Calculated properties

RPBE run on GeSi2 [P1], Sn substituting for Si (site 2 of 8), 1 in 16 (remark: doubtful: it includes the strain energy of another functional's geometry) finished: energy of substitution = 0.5 eV
PBE+D4 run on rhombohedral CsRbO6Cl2 [No. 160], substitutional I on the Cl site (site 2 of 2), substituted fraction x = 1/6 finished: energy of substitution = 0.2 eV
PBEsol run on face-centered cubic magnesium, substitutional Au, substituted fraction x = 1/27 finished: energy of substitution = -1.0 eV
PET-OMat-S (machine-learned potential) run on TiSi3C4 [P3m1], P substituting for C (site 4 of 4), 1 in 16 finished: energy of substitution = 0.1 eV
optB88-vdW run on monoclinic Pt2Ni2SiGe3 [No. 6], substitutional Pb on the Pt site (next to 5 Ge, 4 Ni and 1 Si), substituted fraction x = 1/8 (remark: doubtful: it includes the strain energy of another functional's geometry) finished: energy of substitution = 4.1 eV
PBE+D3(BJ) run on trigonal WMoS2Te2 [No. 156], substitutional P on the Te site (site 1 of 4), substituted fraction x = 1/12 finished: energy of substitution = -0.1 eV
r²SCAN run on trigonal WMoAl10 [No. 149], substitutional Cd on the Al site (site 5 of 5), substituted fraction x = 1/40 (remark: doubtful: it includes the strain energy of another functional's geometry) finished: energy of substitution = 1.5 eV
r²SCAN+D3(BJ) run on monoclinic Mo4S3Se4Te [No. 6], substitutional P on the Se site (site 4 of 4), substituted fraction x = 1/8 finished: energy of substitution = 1.3 eV
PBEsol run on trigonal GaAlN2 [No. 156], substitutional Si on the N site (site 6 of 6), substituted fraction x = 1/24 finished: energy of substitution = 6.3 eV
PET-OMat-S (machine-learned potential) run on trigonal SnGeSi [No. 156], substitutional Bi on the Ge site (next to 3 Ge and 1 Sn), substituted fraction x = 1/8 finished: energy of substitution = 0.6 eV
PBE run on trigonal MoPb2 [No. 151], substitutional In on the Pb site, substituted fraction x = 1/18 (remark: doubtful: it includes the strain energy of another functional's geometry) finished: energy of substitution = -0.7 eV
MACE-MPA-0 (machine-learned potential) run on TaZrCN [P4/mmm], O substituting for N, 1 in 8 finished: energy of substitution = -1.5 eV